DFT results

According to MEAM (force field), PdNi6 [R-3m, #166] has an isotropic shear modulus μ (Hill approximation) of 81.80 GPa, an isotropic Young's modulus in the Voigt–Reuss–Hill (VRH) scheme of 214.3 GPa, a second-order elastic constant C11 of 325.7 GPa, a second-order elastic constant C12 of 135.0 GPa, a second-order elastic constant C13 of 109.1 GPa and a second-order elastic constant C33 of 330.8 GPa.
At the EAM (force field) level, Fe2Pd8Ag [C2/m, #12] shows an isotropic shear modulus μ (Hill approximation) of 49.85 GPa, an isotropic Young's modulus in the Voigt–Reuss–Hill (VRH) scheme of 137.2 GPa, a polycrystalline Poisson's ratio ν (Hill average) of 0.376, a longitudinal acoustic velocity (polycrystalline average) of 4.723 km s⁻¹, a polycrystalline transverse sound velocity of 2.104 km s⁻¹ and a Debye characteristic temperature from elastic data of 290.8 K.
According to PET-OMat-S (machine-learned potential), La2Pd6Al [P-3m1] has an isotropic shear modulus μ (Hill approximation) of 34.96 GPa, an isotropic Young's modulus in the Voigt–Reuss–Hill (VRH) scheme of 94.17 GPa, a second-order elastic constant C11 of 168.8 GPa, a second-order elastic constant C12 of 68.80 GPa, a second-order elastic constant C13 of 78.32 GPa and a second-order elastic constant C33 of 135.4 GPa.
According to PET-OMat-S (machine-learned potential), Y3PTe2 [P-3m1, #164] has an isotropic shear modulus μ (Hill approximation) of 33.92 GPa, an isotropic Young's modulus in the Voigt–Reuss–Hill (VRH) scheme of 86.58 GPa, a second-order elastic constant C11 of 109.2 GPa, a second-order elastic constant C12 of 33.28 GPa, a second-order elastic constant C13 of 51.12 GPa and a second-order elastic constant C33 of 90.37 GPa.
According to MACE-MPA-0 (machine-learned potential), K4InBr5 [I4/m, #87] has an isotropic shear modulus μ (Hill approximation) of 6.52 GPa, an isotropic Young's modulus in the Voigt–Reuss–Hill (VRH) scheme of 17.07 GPa, a second-order elastic constant C11 of 27.85 GPa, a second-order elastic constant C12 of 9.65 GPa, a second-order elastic constant C13 of 6.93 GPa and a second-order elastic constant C33 of 31.63 GPa.
According to GGA-PBEsol, KBaMo6Te6 [P-6] has an isotropic shear modulus μ (Hill approximation) of 27.35 GPa, an isotropic Young's modulus in the Voigt–Reuss–Hill (VRH) scheme of 67.97 GPa, a maximum phonon frequency at Γ (simulation cell) of 268.0 cm⁻¹, a ΔH_mix relative to BaMo3Te3 (P63/m) and KMo3Te3 (P63/m) of -4.822 meV atom⁻¹, a polycrystalline Poisson's ratio ν (Hill average) of 0.242 and a longitudinal acoustic velocity (polycrystalline average) of 3.367 km s⁻¹.
At the rVV10 level, TlCl2Br [Cm, #8] shows an isotropic shear modulus μ (Hill approximation) of 6.50 GPa, an isotropic Young's modulus in the Voigt–Reuss–Hill (VRH) scheme of 16.95 GPa and a polycrystalline Poisson's ratio ν (Hill average) of 0.304.
At the EAM (force field) level, TiCo4Ni4 [I4/mmm] shows an isotropic shear modulus μ (Hill approximation) of 65.79 GPa, an isotropic Young's modulus in the Voigt–Reuss–Hill (VRH) scheme of 174.2 GPa, a second-order elastic constant C11 of 274.2 GPa, a second-order elastic constant C12 of 76.35 GPa, a second-order elastic constant C13 of 141.7 GPa and a second-order elastic constant C33 of 217.6 GPa.
At the GGA-PBEsol level, aluminium orthovanadate [F-43m, #216] shows an isotropic shear modulus μ (Hill approximation) of 22.87 GPa, an isotropic Young's modulus in the Voigt–Reuss–Hill (VRH) scheme of 63.76 GPa, a second-order elastic constant C11 of 118.8 GPa and a second-order elastic constant C12 of 90.59 GPa.
According to PET-OMat-S (machine-learned potential), WRu4 [I4/m, #87] has an isotropic shear modulus μ (Hill approximation) of 150.9 GPa, an isotropic Young's modulus in the Voigt–Reuss–Hill (VRH) scheme of 385.1 GPa, a second-order elastic constant C11 of 456.6 GPa, a second-order elastic constant C12 of 182.3 GPa, a second-order elastic constant C13 of 223.2 GPa and a second-order elastic constant C33 of 406.6 GPa.
According to MACE-MPA-0 (machine-learned potential), Ti2CrCN2 [Immm, #71] has an isotropic shear modulus μ (Hill approximation) of 163.4 GPa, an isotropic Young's modulus in the Voigt–Reuss–Hill (VRH) scheme of 402.3 GPa, a polycrystalline Poisson's ratio ν (Hill average) of 0.231, a longitudinal acoustic velocity (polycrystalline average) of 9.075 km s⁻¹, a polycrystalline transverse sound velocity of 5.369 km s⁻¹ and a Debye characteristic temperature from elastic data of 846.1 K.
At the PET-MAD-S 1.6 (machine-learned potential) level, TiTa2W4 [C2/m, #12] shows an isotropic shear modulus μ (Hill approximation) of 78.37 GPa, an isotropic Young's modulus in the Voigt–Reuss–Hill (VRH) scheme of 205.3 GPa, a polycrystalline Poisson's ratio ν (Hill average) of 0.310, a longitudinal acoustic velocity (polycrystalline average) of 4.169 km s⁻¹, a polycrystalline transverse sound velocity of 2.189 km s⁻¹ and a Debye characteristic temperature from elastic data of 285.6 K.
According to PET-MAD-S 1.6+D3(BJ) (machine-learned potential), Ba4Cd4P4BrCl3 [R3m] has an isotropic shear modulus μ (Hill approximation) of 8.64 GPa, an isotropic Young's modulus in the Voigt–Reuss–Hill (VRH) scheme of 23.55 GPa, a second-order elastic constant C11 of 71.16 GPa, a second-order elastic constant C12 of 22.17 GPa, a second-order elastic constant C13 of 15.44 GPa and a second-order elastic constant C33 of 32.12 GPa.
According to PET-OMAD-S (machine-learned potential), MoRuAl4 [Cmmm] has an isotropic shear modulus μ (Hill approximation) of 57.29 GPa, an isotropic Young's modulus in the Voigt–Reuss–Hill (VRH) scheme of 152.4 GPa, a polycrystalline Poisson's ratio ν (Hill average) of 0.330, a longitudinal acoustic velocity (polycrystalline average) of 6.194 km s⁻¹, a polycrystalline transverse sound velocity of 3.121 km s⁻¹ and a Debye characteristic temperature from elastic data of 428.7 K.
At the PET-OMat-S (machine-learned potential) level, CrIr2Rh [Ama2, #40] shows an isotropic shear modulus μ (Hill approximation) of 150.0 GPa, an isotropic Young's modulus in the Voigt–Reuss–Hill (VRH) scheme of 380.9 GPa, a polycrystalline Poisson's ratio ν (Hill average) of 0.269, a longitudinal acoustic velocity (polycrystalline average) of 5.383 km s⁻¹, a polycrystalline transverse sound velocity of 3.025 km s⁻¹ and a Debye characteristic temperature from elastic data of 419.3 K.
At the r²SCAN level, Li2BaP2 [Fmmm, #69] shows an isotropic shear modulus μ (Hill approximation) of 41.57 GPa, an isotropic Young's modulus in the Voigt–Reuss–Hill (VRH) scheme of 96.09 GPa, a polycrystalline Poisson's ratio ν (Hill average) of 0.156, a longitudinal acoustic velocity (polycrystalline average) of 5.396 km s⁻¹, a polycrystalline transverse sound velocity of 3.446 km s⁻¹ and a Debye characteristic temperature from elastic data of 413.8 K.